Simulation summary

crystal & symmetry & case & theory & remark & largest on-site spin moment [μ_B] \\
\hline
delafossite LaCuO2 & R-3m & Cr substituting for Cu, 1 in 8 & PBEsol+U & doubtful: differences from other cells or methods may come from unequal k-meshes, smearings or other settings & 4.066 \\
NiF$_{4}$ (nickel tetrafluoride) & P-1, triclinic & - & r2SCAN & - & 1.750 \\
FePd$_{2}$Zn & - & (110) slab, ~8 Å thick, outermost Zn replaced by In & vdW-DF-cx & - & 3.176 \\
tetragonal ADA (H$_{6}$AsNO$_{4}$) & - & tin substitutional on arsenic, 1 of 4 replaced & HSE06 & doubtful: the cell's symmetry or starting geometry may have kept it from a lower structure & 0.215 \\
Mn$_{2}$ZrWO$_{8}$ (100) & Cmmm, orthorhombic & 9.7 Å thick film & optB88-vdW & not the ground state & 4.289 \\
α-Sr$_{2}$VO$_{4}$ (001) & I4/mmm, tetragonal & 12.6 Å thick film & rev-vdW-DF2 & doubtful: differences from other cells or methods may come from unequal k-meshes, smearings or other settings & 0.652 \\
3R-silver indium oxide & - & rhenium substitutional on silver, 1 of 7 replaced & HSE06 & doubtful: differences from other cells or methods may come from unequal k-meshes, smearings or other settings & 2.324 \\
NbMoCo$_{4}$ (10-10) & P-3m1, trigonal & 8.1 Å thick film & PBEsol & doubtful & 1.033 \\
Ba3NiO4 & R-3c & - & mBEEF & - & 1.375 \\
Pb2TaRuO6 & R-3 & (11-20) surface, 8.5 Å film & HSE06 & - & 0.721 \\
Ba$_{2}$NiF$_{6}$ & - & (0001) slab, thickness: approx. 9 Å, indexing: ordered cell & TASK & - & 1.755 \\
VSe (vanadium monoselenide) & Cmcm, orthorhombic & - & r2SCAN & - & 2.481 \\
In$_{2}$MnZr$_{2}$S$_{6}$ (010) & C2/m, monoclinic & 16.3 Å thick film & PBEsol & not the ground state & 4.082 \\
V$_{4}$Pd$_{4}$AgAu$_{3}$ & C2, monoclinic & - & WC & doubtful: the run may have ended in a false, metastable or unconverged electronic or spin state & 0.000 \\
La$_{2}$FeAlO$_{6}$ & I4/m, tetragonal & - & PBEsol & not the ground state & 3.872 \\
Rh$_{5}$PtNi$_{2}$ & I4/mmm, tetragonal & - & HSE12 & - & 1.413 \\
Ca$_{2}$RuAgO$_{6}$ & R3, rhombohedral & - & PBEsol & - & 0.704 \\
CrRh$_{2}$Te$_{4}$ (110) & C2/m, monoclinic & 7.5 Å thick film & HISS & - & 3.723 \\
KCrS2O8 & P-3 & - & optB88-vdW+U & - & 2.924 \\
MgMn$_{2}$O$_{8}$ & - & tungsten substitutional on manganese in a sheet, 1 of 6 replaced & mTASK & doubtful: the run may have ended in a false, metastable or unconverged electronic or spin state & 0.502 \\
SrNi$_{2}$F$_{6}$ & P-31m, trigonal & - & HLE17 & - & 1.713 \\
Bi$_{2}$O$_{2}$Se (bismuth oxyselenide) & I4/mmm, tetragonal & rhenium substitutional on bismuth, 1 of 18 replaced & r2SCAN & doubtful: the result may have an error that comes from the set-up or the analysis & 1.037 \\
BaMo$_{2}$F$_{8}$ & Immm, orthorhombic & - & r2SCAN & not the ground state & 1.925 \\
Fe$_{2}$P$_{2}$O$_{7}$ (ferrous pyrophosphate) & C2/m, monoclinic & - & r2SCAN & - & 3.587 \\
Mn$_{2}$NiO$_{8}$ & P-3, trigonal & - & LDA+U & - & 1.658 \\
zircon-type yttrium chromate(V) & - & (110)-oriented surface, 5.0 Å thick film & HSE06 & - & 1.005 \\
H$_{2}$MnOCl$_{2}$ (100) & Pnma, orthorhombic & 4.4 Å thick film & HSE12 & - & 4.611 \\
NiTa$_{2}$O$_{6}$ (nickel tantalate) & P4$_{2}$/mnm, tetragonal & (001)-oriented surface, 4.5 Å thick film & HSE06 & - & 1.762 \\
Nb$_{2}$MoSe$_{4}$Te$_{2}$ & P3m1, trigonal & - & r2SCAN+rVV10 & doubtful: a missing or small moment may come from starting with too little spin, or none & 0.000 \\
La$_{2}$ScTiO$_{6}$ (010) & P2$_{1}$/c, monoclinic & 11.3 Å thick film & HSE06 & - & 0.714 \\
K$_{3}$ReH$_{6}$ & Fm-3m, cubic & - & PBEsol & - & 1.784 \\
tetragonal CuBa$_2$TeO$_6$ & I4/mmm & - & TM & - & 0.644 \\